Simulation summary

compound & symmetry & system & functional & electron affinity (EA) [eV] \\
\hline
Cs$_2$FI(11$\bar{2}$0) surface & R$\bar{3}$m & 7.2 Å film & HSE06@PBE & 1.5 \\
SnGeSi$_4$(11$\bar{2}$0) surface & P3m1 & 6.1 Å film, hydrogen-capped & DFT (LDA) & 3.5 \\